First-principles data

MACE-MPA-0 (machine-learned potential) gives Ga substituting for Cd (next to 1 S and 3 Se) in CdZnSSe in P3m1 (1 in 8) a substitution energy of 0.08 eV.
PBEsol gives a vanadium-for-Ti substitution in Heusler TiRu2Al in Fm-3m (1 in 8) a cell length a of 6.016 Å, an average bond length at the dopant site (8 nearest neighbors) of 2.573 Å and a relative variation of the volume per atom of -0.506 %.
PBEsol gives the (11-20) surface of Ta2CN in P3m1 (4.8 Å film) an E_surf of 1.71 J m-2.
PET-OMAD-S (machine-learned potential) gives Hf2ZrSi3N8 in P1 an E_f of -1.27 eV atom⁻¹.
PBEsol gives a (1 0 0)-oriented surface of ruthenia in P4_2/mnm (8.9 Å film) an average nearest-neighbour interatomic distance of 1.912 Å, a slab thickness between the outermost nuclei of 8.640 Å and a minimum distance between any two atoms of 1.890 Å.
r2SCAN+rVV10 predicts that the (010) surface of CoAs in Pnma (7.0 Å film) (remark: doubtful: it includes the strain energy of another functional's geometry) has an E_surf of 1.58 J m-2.
r2SCAN+rVV10 gives Hf2ZrSe3Te3 in Cm an E_f of -1.28 eV atom⁻¹.
rVV10 predicts that HfZrBr4Cl4 in P2 (remark: doubtful: it includes the strain energy of another functional's geometry) has a mixing energy relative to HfZrCl8 and HfZrBr8 in the P2 structure of 0.630 meV atom⁻¹.
PBE predicts that a (1 1 1)-oriented surface of nickel in Fm-3m (4.1 Å film) has a mean density of states in a window of roughly ±0.2 eV centred on EF of 1.893 states/eV per atom, a near-EF spin polarization of -80.72 % and a max. atomic spin moment ms of 0.763 μB.
r2SCAN gives a neutral Ta vacancy (next to 6 Si, 2 Ta and 4 W) in Ta2WTiSi4 in Pmm2 (32-atom cell) a mean outward displacement of first-shell atoms from the defect site of -0.107 Å and a maximum host-atom displacement of 0.309 Å.
r2SCAN predicts that the (100) surface of Mg2Cd2HgTeSe4 in C2 (14.5 Å film) (remark: doubtful: the cells may differ in a second way, such as a distortion that only some of them made, so their differences needn't come from the stated change) has an electron affinity (EA) of 4.52 eV.
r2SCAN+D3(BJ) predicts that NbMoReS6 in Cm has a volume of 18.1 Å^3/atom.
PBE predicts that Zr in Fm-3m has a mean density of states in a window of roughly ±0.4 eV centred on EF of 1.501 states/eV per atom, a direction-averaged Drude plasma frequency of 6.547 eV and a ⟨ρλ⟩ (orientational average) of 5.916 10⁻¹⁶ Ω m².
HSE06 predicts that a sheet of Na2ReI6 has a magnetic moment per atom of 0.33 μ_B/atom.
LDA gives Mn substituting for Cr (next to 1 N) in Nb2Cr2CN in P4mm (1 in 8) (remark: doubtful) a mean density of states in a window of roughly ±0.4 eV centred on EF of 0.495 states/eV per atom.
PBEsol predicts that a (1 0 0)-oriented surface of hafnium cobalt nickel silicide (HfCoNiSi2) in I-4m2 (3.7 Å film) (remark: doubtful: it includes the strain energy of another functional's geometry) has an E_surf of 2.33 J m-2.
PBEsol predicts that a neutral O monovacancy (next to 1 Ge, 1 Si and 1 Sn) in ordered Sn0.5Si0.25Ge0.25O2 in Immm (24-atom cell, from the pure elements) has a formation enthalpy of 3.89 eV.
PBE predicts that neutral Ga on the As site (next to 4 In) in In2GaAsSb2 in Pm (24-atom cell, from the pure elements) (remark: doubtful) has a formation enthalpy of 1.31 eV.
HSE06@PBE gives a free-standing 2D crystal of Zr3Se2S4 in P-1 (2 layers) a calculated VBM–CBM gap of 1.83 eV.
SCAN gives a Cl-for-O substitution (site 2 of 3) in magnesium zinc oxide (MgZn5O6) in P31m (1 in 18) a calculated largest gap near EF of 1.623 eV and a calculated HOMO-LUMO energy gap ΔEHL of 0.000 eV.
PBEsol gives calcite-type iron(II) carbonate an E_f of -1.23 eV atom⁻¹. Measurements on FeCO3 (R-3c) find a formation enthalpy of -740.57 kJ/mol (siderite, 298 K).
rev-vdW-DF2 gives ordered WSe1.5Te0.5 in C2/m (remark: doubtful) a conduction-band effective mass of 0.50 m0.
r2SCAN gives HfZr2N3 in I4/mmm a calculated VBM–CBM gap of 0.00 eV.
r2SCAN predicts that a sheet of Sn2PtS3Se3 in Cm (2 layers) (remark: doubtful) has an electron affinity (EA) of 4.68 eV.
PBE predicts that ordered Mg5Al1.5In0.5 in Cm has an E_f of -0.01 eV atom⁻¹.
LDA gives a Co-for-Si substitution (site 1 of 3) in ordered NiGe0.25Si0.75 in Pm (1 in 12) (remark: doubtful: it includes the strain energy of another functional's geometry) a substitution energy of 2.36 eV.
r2SCAN gives the (11-20) surface of In2PAs in R3m (4.2 Å film) an electron affinity (EA) of 3.52 eV.
PBEsol predicts that a free-standing 2D crystal of niobium(IV) sulfide (remark: doubtful) has a mean density of states in a window of roughly ±0.4 eV centred on EF of 0.659 states/eV per atom.
PBEsol gives ordered Ta0.5Nb0.5 in P2_1/m a lowest q = 0 optical phonon frequency ν_opt (minus sign if imaginary) of 91.91 1/cm.
PBEsol gives a (100)-oriented film of ordered W0.5Mo0.5Si2 (about 8 Å thick ({001} on the underlying tetragonal axes)) a cell length a of 3.198 Å, a lattice constant b of 6.396 Å, an average nearest-neighbour interatomic distance of 2.539 Å and a distance between the outermost atomic planes of 6.328 Å.
vdW-DF-C09 gives ordered Hf0.5Zr0.5N in P-3m1 a mean density of states in a window of roughly ±0.4 eV centred on EF of 0.260 states/eV per atom.
MACE-MPA-0 (machine-learned potential) gives Fe substituting for Ni in Pt2PdNiSi4 in Pm (1 in 4) a substitution energy of 0.12 eV.